Simulation summary

When a neutral Ge-on-Te antisite in SnGeSeTe (R3m) (28-atom cell, from the pure elements) is calculated with PBEsol (remark: doubtful), the ΔEf is 1.26 eV.